DFT results

At the r2SCAN level, Pb1 Se3 Sn1 Tl2 (Cm) shows a mean first-shell distance at the Se site of 3.034 Å. According to r2SCAN, Al1 Ga1 Se3 (Cc) has a mean first-shell distance at the Se site of 2.419 Å. According to PBEsol, Mo1 Na2 O2 Se2 (C2/c) has a mean first-shell distance at the Se site of 2.352 Å. According to r2SCAN, Ag1 O3 Se1 (P2_1/m) has a mean first-shell distance at the Se site of 1.814 Å. At the r2SCAN level, Cu2 Na2 Se4 Zr1 (C2/m) shows a mean first-shell distance at the Se site of 2.707 Å. According to r2SCAN, Au2 Rb2 Se4 Th1 (C2/m) has a mean first-shell distance at the Se site of 2.576 Å. According to r2SCAN, Lu2 Se7 Si2 (C2/m) has a mean first-shell distance at the Se site of 2.264 Å. According to r2SCAN+D3(BJ), Bi1 In1 Sb2 Se6 (Cm) has a mean first-shell distance at the Se site of 2.889 Å. At the rVV10 level, Nb3VSe10 (Pm) shows a mean first-shell distance at the Se site of 2.527 Å. According to PBEsol, K2TeSe3 (Cc) has a mean first-shell distance at the Se site of 2.548 Å. At the r2SCAN level, Sc2 Se7 Si2 (C2/m) shows a mean first-shell distance at the Se site of 2.265 Å. At the HSE06 level, Ge2 Sb1 Sc1 Se5 (Cm) shows a mean first-shell distance at the Se site of 2.848 Å. At the HSE06 level, Ag2 Se3 Si1 (C2/c) shows a mean first-shell distance at the Se site of 2.449 Å.